Simulation summary

| formula | case | theory | remark | C 1s BE (vs. E_vac of the adsorbate-free surface, one-point calibration to experiment) [eV] |
|---|---|---|---|---|
| hydroxylated m-HfO₂(1̄11) termination (per nm²: 2.3 terminal OH, 2.3 μ-OH, 2.3 H₂O) | C atom (in C12H33HfN4; bonded to 2 H, N and C; one of 4 alike) of reacted Hf(NEtMe)4 (turned into C12H33HfN4 (with H from the slab, on Hf and O)), coverage 0.76 per nm² | HSE06 ΔSCF on r2SCAN+rVV10 geometries | its lab check passed, but had no case like this; other products may be lower | 290.52 |
| TMS-functionalized α-cristobalite SiO₂(101) with 2.4 O-TMS and 2.4 OH per nm² | C atom (in a molecule with no bond to the surface; bonded to 2 H and 2 C; one of 2 alike) of intact adsorbed BuOH, coverage 0.61 per nm² | r2SCAN ΔSCF on r2SCAN+rVV10 geometries | its lab check passed, but had no case like this; one of several forms of this termination | 289.40 |